{"formula": "cubic LuCo4Ga intermetallic", "sg": "F-43m", "xc": "r²SCAN", "density of states within about 0.2 eV of the Fermi level [states/eV per atom]": 1.082, "spin polarisation near the Fermi level [%]": -52.18, "largest spin moment on one atom [μB]": 1.795}
{"formula": "orthorhombic hafnium tantalum titanium nitride Hf2TaTiN2", "sg": "Amm2", "case": "using the Hf2ZrTiN2 cell parameters", "xc": "OFR2", "density of states within about 0.2 eV of the Fermi level [states/eV per atom]": 0.425}